Simulation summary

w-BN (P63mc), +2% uniaxial strain along [1-100] by LDA -> static dielectric constant 6.7 [experiment: unstrained BN (phase not stated): static permittivity = 7.1]
Ba2ZrSnO6 (P4/mmm) by GGA-PBEsol -> static dielectric constant 34.1
YAlO3 (R-3c, rhombohedral) by GGA-PBEsol -> static dielectric constant 56.5 [experiment: YAlO3 (Pnma): static permittivity = 16 (300 K, at 10 GHz)]
α-Na2MoO4 by GGA-PBEsol -> static dielectric constant 6.3 [experiment: static permittivity = 4.1 (α, ceramic, at 13.394 GHz, sintered at 660 °C)]